Simulation summary

We ran r2SCAN+rVV10 on C2H4 adsorbed on bare θ-TaN(0001), ending in Ta (coverage 1.12 per nm², intact) (remark: the surface is metastable, as it has a lower form) and found that its shortest bond from adsorbate C to surface Ta is 2.25 Å, its shortest bond from adsorbate H to surface Ta is 2.09 Å, its largest change in C-C bond length on adsorption is 0.214 Å and its largest change in C-H bond length on adsorption is 0.053 Å.